DFT results

formula; symmetry; system; functional; remark; result
A15 Nb₃Te; -; Nb-site As, As doping level: 4.17%; r²SCAN+SOC; -; near-Fermi-level density of states (DOS, window half-width ≈ 0.4 eV) 0.521 states/eV per atom
AgAl5; P3m1; -; LAK; -; near-Fermi-level density of states (DOS, window half-width ≈ 0.4 eV) 0.336 states/eV per atom
PdMoP₂; P6₃/mmc, no. 194; -; r²SCAN; -; near-Fermi-level density of states (DOS, window half-width ≈ 0.4 eV) 0.311 states/eV per atom
ErNiC2; Amm2; Lu substituting for Er, 25% Lu; HSE; doubtful: the cells may differ in a second way, such as a distortion that only some of them made, so their differences needn't come from the stated change; "near-Fermi-level density of states (DOS, window half-width ≈ 0.4 eV) 0.135 states/eV per atom; spin polarization near the Fermi level 2.35 %"
titanium aluminium carbide 312 MAX phase; -; C-site Cl, substituted fraction x = 1/16; vdW-DF3-opt1; -; near-Fermi-level density of states (DOS, window half-width ≈ 0.4 eV) 0.381 states/eV per atom
PdNiGe; P4/nmm, no. 129; -; r²SCAN+rVV10; -; near-Fermi-level density of states (DOS, window half-width ≈ 0.4 eV) 0.207 states/eV per atom
Pd₃Ag; Cmmm, no. 65; Pd-site Cd (next to 4 Ag and 8 Pd), substituted fraction x = 1/27; HSE; -; near-Fermi-level density of states (DOS, window half-width ≈ 0.4 eV) 0.662 states/eV per atom
SrAg₃Ga₂; P6/mmm, no. 191; -; r²SCAN; -; near-Fermi-level density of states (DOS, window half-width ≈ 0.4 eV) 0.430 states/eV per atom
Ir₄Ni; R-3m, no. 166; Ni-site Ag, substituted fraction x = 1/7; LDA; -; near-Fermi-level density of states (DOS, window half-width ≈ 0.4 eV) 1.146 states/eV per atom
La₂AgIr₃Ge₄; C222, no. 21; -; r²SCAN; -; near-Fermi-level density of states (DOS, window half-width ≈ 0.4 eV) 0.553 states/eV per atom
Ti12AgZn3; P4/mmm; Ga substituting for Zn (site 1 of 2), 1 in 6; BEEF-vdW; -; near-Fermi-level density of states (DOS, window half-width ≈ 0.4 eV) 1.330 states/eV per atom
Ti₄V₂C₃N₃; P3m1, no. 156; neutral C self-interstitial, supercell size: 48 atoms; GGA-PBEsol; -; near-Fermi-level density of states (DOS, window half-width ≈ 0.4 eV) 0.410 states/eV per atom
B2 W₀.₅Mo₀.₅; Pm-3m, no. 221; W-site Nb, substituted fraction x = 1/16; r²SCAN; -; near-Fermi-level density of states (DOS, window half-width ≈ 0.4 eV) 0.491 states/eV per atom
Mn₂AgAl₃; P4/mmm, no. 123; neutral Al vacancy (next to 4 Al and 8 Mn), supercell size: 24 atoms; r²SCAN; -; "near-Fermi-level density of states (DOS, window half-width ≈ 0.4 eV) 0.424 states/eV per atom; spin polarization near the Fermi level -20.99 %; total spin magnetic moment of the cell 22.93 μ_B; highest spin moment of any atom 3.084 μ_B"
MnAu₇; I4/mmm, no. 139; neutral Mn vacancy, supercell size: 32 atoms; HSE; -; "near-Fermi-level density of states (DOS, window half-width ≈ 0.4 eV) 0.255 states/eV per atom; spin polarization near the Fermi level -3.19 %; total spin magnetic moment of the cell 4.825 μ_B; highest spin moment of any atom 4.628 μ_B"
ZrTa₃Nb₄; P4/mmm, no. 123; neutral Ta vacancy (site 2 of 3), supercell size: 32 atoms; BEEF-vdW; -; near-Fermi-level density of states (DOS, window half-width ≈ 0.4 eV) 1.314 states/eV per atom
Sc₂Se; P-3m1, no. 164; Se-site I, substituted fraction x = 1/9; r²SCAN; -; near-Fermi-level density of states (DOS, window half-width ≈ 0.4 eV) 1.078 states/eV per atom
L12 TiPd₃; Pm-3m, no. 221; -; MS0; doubtful: the average over energy may be far from the value at the Fermi level itself, and can even change the other way; near-Fermi-level density of states (DOS, window half-width ≈ 0.4 eV) 0.629 states/eV per atom
V₆RuCo; Pm-3, no. 200; Co-site Ir, substituted fraction x = 1/4; r²SCAN; -; near-Fermi-level density of states (DOS, window half-width ≈ 0.4 eV) 0.806 states/eV per atom
TiRhCu; I4mm, no. 107; neutral Ti vacancy, supercell size: 27 atoms; HISS; -; near-Fermi-level density of states (DOS, window half-width ≈ 0.4 eV) 0.298 states/eV per atom
ordered LaP₀.₈Sb₀.₂; C2/m, no. 12; neutral P vacancy (site 1 of 2), supercell size: 30 atoms; HSE; -; near-Fermi-level density of states (DOS, window half-width ≈ 0.4 eV) 0.246 states/eV per atom
permingeatite (Cu₃SbSe₄); -; Sb-site Re, substituted fraction x = 1/4; GGA-PBEsol; -; near-Fermi-level density of states (DOS, window half-width ≈ 0.4 eV) 0.384 states/eV per atom
NbMoCr₄; F-43m, no. 216; Mo-site Re, substituted fraction x = 1/4; BLYP; -; near-Fermi-level density of states (DOS, window half-width ≈ 0.4 eV) 1.327 states/eV per atom
TiTa₂VSi₈; C2, no. 5; neutral Ti antisite on the Si site (next to 2 Si, 4 Ta and 2 V), supercell size: 36 atoms; MS0; -; near-Fermi-level density of states (DOS, window half-width ≈ 0.4 eV) 0.416 states/eV per atom
Hf₂Zr₂NbS₁₀; P-3m1, no. 164; neutral Hf vacancy, supercell size: 45 atoms; r²SCAN+D3(BJ); doubtful: the cells may differ in a second way, such as a distortion that only some of them made, so their differences needn't come from the stated change; near-Fermi-level density of states (DOS, window half-width ≈ 0.4 eV) 0.120 states/eV per atom
LaAg2Al2; Cmme; Li substituting for Ag (4-fold site), 1 in 12; r²SCAN; -; near-Fermi-level density of states (DOS, window half-width ≈ 0.4 eV) 0.563 states/eV per atom
TiPdNi₂Ge₂; P4mm, no. 99; Ge-site As (next to 4 Ni, 4 Pd and 1 Ti), substituted fraction x = 1/8; LDA; -; "near-Fermi-level density of states (DOS, window half-width ≈ 0.4 eV) 0.924 states/eV per atom; total spin magnetic moment of the cell 0.004 μ_B; highest spin moment of any atom 0.000 μ_B"
Fe₂Pt₃Ni₃; Pmmm, no. 47; neutral Ni vacancy (site 3 of 3), supercell size: 32 atoms; GGA-PBEsol; -; "near-Fermi-level density of states (DOS, window half-width ≈ 0.4 eV) 0.952 states/eV per atom; spin polarization near the Fermi level -47.09 %; total spin magnetic moment of the cell 36.92 μ_B; highest spin moment of any atom 3.127 μ_B"
Mn₂Ni₉Sb; P4/mmm, no. 123; neutral Sb antisite on the Mn site, supercell size: 48 atoms; GGA-PBEsol; -; "near-Fermi-level density of states (DOS, window half-width ≈ 0.4 eV) 0.958 states/eV per atom; spin polarization near the Fermi level 9.53 %; total spin magnetic moment of the cell 32.98 μ_B; highest spin moment of any atom 3.176 μ_B"
Ag₂CuAl₂; R3m, no. 160; neutral Cu vacancy, supercell size: 35 atoms; GGA-PBEsol; -; near-Fermi-level density of states (DOS, window half-width ≈ 0.4 eV) 0.310 states/eV per atom
Ag₁₂InSn₃; P4/mmm, no. 123; neutral Sn vacancy (site 2 of 2), supercell size: 32 atoms; MS-PBEl; doubtful; near-Fermi-level density of states (DOS, window half-width ≈ 0.4 eV) 0.318 states/eV per atom
CaLa3Pt2; Pmc21; neutral Ca-on-Pt antisite (next to 2 Ca and 5 La), 24-atom cell; rMS-RPBEl; -; near-Fermi-level density of states (DOS, window half-width ≈ 0.4 eV) 0.952 states/eV per atom